Calculations on B on Si's site next to Mg on Si's site in 4H-SiC (space group P63mc) (4H polytype, charge +1, spin 1, on the quasi-cubic site of Si and the quasi-cubic site of Si, about C1 symmetry, nucleus: Si with 4 C at 1.85 to 1.88 Å, 1.85 Å from the atom with the most spin) with HSE06 (remark: the isotropic part lacks core polarization) yield an isotropic hyperfine interaction with the ²⁹Si nucleus of 14.3 MHz and a ²⁹Si dipolar hyperfine coupling T (A∥ = a_iso + 2T) of 0.23 MHz.